{"formula": "In2Al2N3P", "sg": "Pmm2", "xc": "DFT (r2SCAN)", "near-Fermi-level density of states (DOS, window half-width ≈ 0.2 eV) [states/eV per atom]": 0.062}
{"formula": "GaInSSe", "sg": "Pmn2₁, orthorhombic", "xc": "DFT (PBEsol)", "calculated band gap [eV]": 1.1}
{"formula": "KRbCsAt₃", "sg": "C2/m, monoclinic", "xc": "PET-MAD-S 1.6 (machine-learned potential)", "formation enthalpy [eV per atom]": -1.6}
{"formula": "CdCu₂SiS₂Se₂", "sg": "Fmm2, orthorhombic", "xc": "PBEsol+D3", "lowest zone-center optical phonon frequency (negative if imaginary) [cm⁻¹]": 39.01}